| Compound | Space group | Case | Theory | Remark | Result |
|---|---|---|---|---|---|
| HfScY2Zn12 | P-6m2 | - | WC | - | electronic density of states near the Fermi level (within about 0.4 eV) 0.459 states/eV per atom |
| Ba3Cu4Sb4 | C2/m | at a pressure of 4 GPa | r²SCAN | - | electronic density of states near the Fermi level (within about 0.4 eV) 0.210 states/eV per atom |
| Ba3RuS6 | R-3c | - | r²SCAN-L | - | electronic density of states near the Fermi level (within about 0.4 eV) 0.912 states/eV per atom |
| Re2SSn2Te7 | P3m1 | - | r²SCAN+rVV10 | - | electronic density of states near the Fermi level (within about 0.4 eV) 0.562 states/eV per atom |
| CrNi | P4/mmm | at the lattice parameters of CrPt | GGA-PBEsol | - | electronic density of states near the Fermi level (within about 0.4 eV) 1.501 states/eV per atom; largest local spin magnetic moment μ_spin 2.334 μB; magnetocrystalline anisotropy energy (MAE, easy axis positive) 0.059 meV/atom; Ku 0.707 MJ/m³; element-resolved orbital moment for the most magnetic element -0.011 μB |
| Ta2TiSiC4 | P3m1 | P3m1 order with 40% unlike pairs | r²SCAN | - | electronic density of states near the Fermi level (within about 0.4 eV) 0.374 states/eV per atom |
| Cr2HfS8Zr2 | C2/m | - | OFR2 | - | electronic density of states near the Fermi level (within about 0.4 eV) 0.350 states/eV per atom; spin polarisation near the Fermi level 10.22 %; largest local spin magnetic moment μ_spin 2.809 μB |
| Ti2FeF9 | P-3m1 | - | WC | - | electronic density of states near the Fermi level (within about 0.4 eV) 0.500 states/eV per atom; spin polarisation near the Fermi level -90.90 %; largest local spin magnetic moment μ_spin 3.609 μB |
| Mo2O8TaW | P2/m | +1.12% shear, axes [100] and [001] | WC | - | electronic density of states near the Fermi level (within about 0.4 eV) 0.430 states/eV per atom |
| As4HfNi3PdZr2 | Pm | - | BEEF-vdW | - | electronic density of states near the Fermi level (within about 0.4 eV) 0.362 states/eV per atom |
| CrFe4Pt18V | I4/mmm | -0.8% (001) biaxial strain | GGA-PBEsol | not the ground state | electronic density of states near the Fermi level (within about 0.4 eV) 1.105 states/eV per atom; spin polarisation near the Fermi level -13.48 %; largest local spin magnetic moment μ_spin 3.324 μB; strain energy 2.087 meV/atom; mean in-plane stress (negative in compression) -2.908 GPa |
| FePt3Ni12 | P4/mmm | - | EV93 | - | electronic density of states near the Fermi level (within about 0.4 eV) 1.212 states/eV per atom; spin polarisation near the Fermi level -60.11 %; largest local spin magnetic moment μ_spin 2.905 μB |
| CoIr2Ni3Pd2Si4 | Fmm2 | +2.25% shear, axes [010] and [100] | HSE | - | electronic density of states near the Fermi level (within about 0.4 eV) 0.317 states/eV per atom; strain energy 2.103 meV/atom; τ_shear 2.489 GPa |
| Co3SiU2 | P63/mmc | +3.6% (0001) biaxial strain | PBEsol+SOC | - | electronic density of states near the Fermi level (within about 0.4 eV) 1.691 states/eV per atom; largest local spin magnetic moment μ_spin 0.466 μB; maximum absolute site-resolved orbital moment m_orb 0.324 μB |
| ScRhPb | Pnma | - | GGA-PBEsol | - | electronic density of states near the Fermi level (within about 0.4 eV) 0.510 states/eV per atom; Voigt–Reuss–Hill shear modulus 24.14 GPa; VRH Young's modulus 66.52 GPa; Voigt-Reuss-Hill Poisson ratio ν_VRH 0.378; aggregate compressional wave velocity VP 3.507 km/s; polycrystalline transverse sound velocity 1.553 km/s |
| N4TaTi7 | P3m1 | - | HSE | - | electronic density of states near the Fermi level (within about 0.4 eV) 0.482 states/eV per atom |